| crystal | space group | case | method | remark | result | observed |
|---|---|---|---|---|---|---|
| BaSm2Se3 | P-3m1 | - | DFT (PBEsol) | - | mass density 6.453 g/cm^3; mean nearest-neighbor separation 3.035 angstrom; lattice parameter a 4.316 angstrom; c 10.77 angstrom; average Sm-site bond length (6 nearest neighbors) 3.004 angstrom | - |
| TaMoN2 | P-3m1 | - | DFT (r2SCAN) | - | calculated E_gap 0.0 eV | - |
| SbCl₅ | P6₃/mmc, no. 194 | at a pressure of 1 GPa | rev-vdW-DF2 | - | me* 0.32 m_0 | - |
| TaNb₂VN₄ | Pmm2, no. 25 | biaxially strained by +2% in the (001) plane | PET-OMAD-S+D3(BJ) (machine-learned potential) | without LO-TO splitting | highest phonon wavenumber at q = 0 (without LO–TO splitting) 628 cm-1 | - |
| Sc₂AlB₂N₅ | R3m, no. 160 | at a pressure of 1.5 GPa | DFT (PBEsol) | - | density of states within about 0.2 eV of the Fermi energy 0.410 states/eV per atom | - |
| Ca₂ScAgS₄ | P2/m, no. 10 | +2.4% [100] uniaxial strain | GLLB-SC | doubtful | me* 0.64 m_0 | - |
| Ta2O5 | Cmmm | - | hybrid DFT (HSE06) | - | maximum first-shell bond length around tantalum 2.198 angstrom | - |
| Sr₁₀N₄SeS₃ | P1, no. 1 | - | DFT (PBEsol) | - | calculated E_gap 0.7 eV | - |
| BiVF6 | Fm-3m | - | PET-OMat-S (machine-learned potential) | - | Hill shear modulus 30.69 GPa; modulus of elasticity (Hill average) 81.76 GPa; elastic constant C11 206.9 GPa; elastic constant C12 18.26 GPa; elastic constant C44 11.02 GPa; ν_VRH 0.332 | - |
| InGa₇Se₇S | P3m1, no. 156 | at a pressure of 6 GPa | rev-vdW-DF2 | - | mean atomic volume 22 Å^3/atom | - |
| Ga2Al2AsSb3 | C2 | - | DFT (PBEsol) | - | bulk elastic modulus 57 GPa | - |
| Mg₂Sn₅S₅Se₂ | R3m, no. 160 | biaxially strained by -0.8% in the (10-10) plane | DFT (r2SCAN) | - | lattice parameter a 4.037 angstrom; c 69.62 angstrom; mass density 4.907 g/cm^3; mean nearest-neighbor separation 2.817 angstrom; shortest center-to-vertex distance in the Sn coordination polyhedron 2.869 angstrom; maximum first-shell bond length around tin 2.960 angstrom | - |
| kesterite Cu₂ZnSnSe₄ | I-4, no. 82 | - | HSEsol | - | calculated Eg (direct) 0.707 eV | band gap 0.96 eV (300 K, direct, optical absorption) |
| HfTiAg | I4mm | - | DFT-LDA | - | calculated E_gap 0.0 eV | - |
| Mn₂Co₃Al | Cmmm, no. 65 | +1% [001] uniaxial strain | DFT (r2SCAN) | - | density of states within about 0.2 eV of the Fermi energy 0.403 states/eV per atom; DOS spin polarization near EF 66.19 %; maximum atom-resolved spin moment 2.961 Bohr magnetons | - |
| SrTa₇O₉ | P4/mmm, no. 123 | - | hybrid DFT (HSE06) | - | elastic constant C33 412.7 GPa; elastic constant C44 106.0 GPa; ν_VRH 0.249; vL (polycrystal) 6.097 km/s; shear sound speed (polycrystalline) 3.523 km/s; Debye temperature from elastic wave velocities 500.8 K | - |